Simulation summary

With RPBE//rev-vdW-DF2, we obtain for CH₃CH₂OH adsorbed on Mo(110) already carrying 3.6 PF₃ adsorbates per square nanometre (1.12 nm² cell) (remark: the same calculation in rev-vdW-DF2 missed its lab check on clean surfaces) an adsorbate binding energy (negative = attractive) of -0.47 eV and an adsorption energy difference from the bare surface (positive if weaker) of -0.33 eV.

Calculations on H₂O adsorbed on F-precovered Ru(0001) with 11.8 F atoms per nm² (1.02 nm² cell) with r2SCAN+rVV10//rev-vdW-DF2 (remark: the same calculation in rev-vdW-DF2 missed its lab check on clean surfaces) yield an adsorbate binding energy (negative = attractive) of -1.54 eV and an adsorption energy difference from the bare surface (positive if weaker) of -0.80 eV.

With rev-vdW-DF2, we obtain for atomic chlorine on the silicon-terminated (112) face of tetragonal WSi₂ precovered with fluorine at 14.5 atoms/nm² (1.24 nm² cell) (remark: this method missed its lab check on clean surfaces; the surface itself rearranges; the layer rearranges into a lower form than its reference; the layer has a lower arrangement that the search missed; may include a further rebuilding of the surface) an adsorbate binding energy (negative = attractive) of -2.76 eV.

With RPBE//rev-vdW-DF2, we obtain for O₃ on Ir(211) with 1.6 preadsorbed MeCp ligands per nm² (1.82 nm² cell) (remark: the same calculation in rev-vdW-DF2 missed its lab check on clean surfaces; includes a transfer of charge that depends on the cell, and is probably overstated; an adsorbed state may be short-lived; only a state on top of the layer, and a chemisorbed one may have been missed; it may split as it lands) an adsorbate binding energy (negative = attractive) of -0.47 eV.

Calculations on adsorbed CHCCHCCO on Rh(100) with RPBE//rev-vdW-DF2 (remark: the same calculation in rev-vdW-DF2 missed its lab check) yield an adsorbate binding energy (negative = attractive) of -4.26 eV and a formation energy relative to CH₄(g), H₂O(g) and H₂(g) of 7.10 eV.